Simulation summary

the gas-phase dissociation MoI2 → MoI + I by CCSD(T)//ωB97X-D3(BJ) (remark: not checked against measurements) => bond dissociation energy at 0 K 2.54 eV
the gas-phase dissociation IrOCl4 → IrOCl3 + Cl by ωB97M-V//ωB97X-D3(BJ) (remark: not checked against measurements) => bond dissociation energy at 0 K 1.30 eV
the gas-phase dissociation AlCl2(OSiH3) → AlCl(OSiH3) + Cl by ωB97M-V//ωB97X-D3(BJ) (remark: not checked against measurements) => bond dissociation energy at 0 K 5.08 eV
Ge(NCO)₃ + NCO dissociation channel of the isolated Ge(NCO)₄ molecule by B2GP-PLYP-D3(BJ)//ωB97X-D3(BJ) (remark: not checked against measurements) => bond dissociation energy at 0 K 4.26 eV
reaction BaCl(g) → Ba(g) + Cl(g) by r2SCAN-D4//ωB97X-D3(BJ) (remark: not checked against measurements) => bond dissociation energy at 0 K 5.04 eV
AlH₃ + H₂O dissociation channel of the isolated AlH₃(OH₂) molecule by ωB97M-V//ωB97X-D3(BJ) (remark: not checked against measurements) => bond dissociation energy at 0 K 0.75 eV
the gas-phase dissociation MoH2F2 → MoH2F + F by B2GP-PLYP-D3(BJ)//ωB97X-D3(BJ) (remark: not checked against measurements; a ground state's spin is unsure) => bond dissociation energy at 0 K 5.38 eV
the gas-phase dissociation RhOBr2 → RhBr2 + O by CCSD(T)//ωB97X-D3(BJ) (remark: not checked against measurements; some of this molecule's thresholds have a large triples correction) => bond dissociation energy at 0 K 3.80 eV
unimolecular decomposition of BOI(g) to BO(g) and I(g) by B2GP-PLYP-D3(BJ)//ωB97X-D3(BJ) (remark: not checked against measurements) => bond dissociation energy at 0 K 3.59 eV
the gas-phase dissociation CoHCl → CoCl + H by CCSD(T)//ωB97X-D3(BJ) (remark: not checked against measurements; spin-contaminated) => bond dissociation energy at 0 K 2.86 eV
gas-phase dissociation IrCp(CO)(OH2) → IrCp(OH2) + CO by ωB97M-V//ωB97X-D3(BJ) (remark: not checked against measurements; far from the other functionals; a ground state's spin is unsure) => bond dissociation energy at 0 K 2.69 eV
unimolecular decomposition of MoHCl₃(g) to MoCl₃(g) and H(g) by B2GP-PLYP-D3(BJ)//ωB97X-D3(BJ) (remark: not checked against measurements) => bond dissociation energy at 0 K 2.38 eV
the gas-phase dissociation YCl3(AsH3) → YCl2(AsH3) + Cl by CCSD(T)//ωB97X-D3(BJ) (remark: not checked against measurements) => bond dissociation energy at 0 K 5.71 eV
gas-phase dissociation TeMe(CF3) → TeMe + CF3 by r2SCAN-D4//ωB97X-D3(BJ) (remark: not checked against measurements) => bond dissociation energy at 0 K 2.09 eV
unimolecular decomposition of SiHFBrI(g) to SiFBrI(g) and H(g) by ωB97M-V//ωB97X-D3(BJ) (remark: not checked against measurements) => bond dissociation energy at 0 K 3.82 eV
gas-phase dissociation Hf(NH2)(NMe2) → Hf(NH2) + NMe2 by ωB97M-V//ωB97X-D3(BJ) (remark: not checked against measurements) => bond dissociation energy at 0 K 3.88 eV
gas-phase dissociation SiMe2(NHSiMe3) → SiMe2 + NHSiMe3 by PBE0-D3(BJ)//ωB97X-D3(BJ) (remark: not checked against measurements) => bond dissociation energy at 0 K 3.81 eV
gas-phase dissociation ScCl3(NCMe) → ScCl3 + MeCN, NCMe: acetonitrile by r2SCAN-D4//ωB97X-D3(BJ) (remark: not checked against measurements) => bond dissociation energy at 0 K 1.39 eV
gas-phase dissociation MoCl(OMe) → Mo(OMe) + Cl by PBE0-D3(BJ)//ωB97X-D3(BJ) (remark: not checked against measurements) => bond dissociation energy at 0 K 4.28 eV
unimolecular decomposition of GaCl₂Br(g) to GaClBr(g) and Cl(g) by r2SCAN-D4//ωB97X-D3(BJ) (remark: not checked against measurements) => bond dissociation energy at 0 K 4.03 eV
the gas-phase dissociation Mo(O)MeCl → Mo(O)Me + Cl by ωB97M-V//ωB97X-D3(BJ) (remark: not checked against measurements) => bond dissociation energy at 0 K 4.67 eV
unimolecular decomposition of ReI₃(g) to ReI₂(g) and I(g) by ωB97M-V//ωB97X-D3(BJ) (remark: not checked against measurements) => bond dissociation energy at 0 K 2.01 eV
gas-phase dissociation MoOCl(OEt) → MoCl(OEt) + O by PBE0-D3(BJ)//ωB97X-D3(BJ) (remark: not checked against measurements) => bond dissociation energy at 0 K 6.51 eV
unimolecular decomposition of PCl₂(g) to PCl(g) and Cl(g) by PBE0-D3(BJ)//ωB97X-D3(BJ) (remark: not checked against measurements) => bond dissociation energy at 0 K 3.37 eV
reaction GeCl(g) → Ge(g) + Cl(g) by r2SCAN-D4//ωB97X-D3(BJ) (remark: not checked against measurements; an atom's spin-orbit lowering may be too small) => bond dissociation energy at 0 K 4.17 eV
unimolecular decomposition of TaOBr(g) to TaO(g) and Br(g) by B2GP-PLYP-D3(BJ)//ωB97X-D3(BJ) (remark: not checked against measurements; a ground state's spin is unsure) => bond dissociation energy at 0 K 3.72 eV
unimolecular decomposition of MoSF₃(g) to MoSF₂(g) and F(g) by CCSD(T)//ωB97X-D3(BJ) (remark: not checked against measurements; some of this molecule's thresholds have a large triples correction) => bond dissociation energy at 0 K 4.58 eV
gas-phase dissociation LaMe → La + CH3 by r2SCAN-D4//ωB97X-D3(BJ) (remark: not checked against measurements; an atom's spin-orbit lowering may be too small) => bond dissociation energy at 0 K 2.47 eV
the gas-phase dissociation InH(NH2)2 → In(NH2)2 + H by PBE0-D3(BJ)//ωB97X-D3(BJ) (remark: not checked against measurements) => bond dissociation energy at 0 K 2.89 eV
the gas-phase dissociation CoBr2 → CoBr + Br by CCSD(T)//ωB97X-D3(BJ) (remark: not checked against measurements) => bond dissociation energy at 0 K 3.70 eV
the gas-phase dissociation TiCl4(PH3) → TiCl3(PH3) + Cl by ωB97M-V//ωB97X-D3(BJ) (remark: not checked against measurements) => bond dissociation energy at 0 K 3.05 eV
reaction Bi(SH)(g) → Bi(g) + SH(g) by r2SCAN-D4//ωB97X-D3(BJ) (remark: not checked against measurements) => bond dissociation energy at 0 K 2.31 eV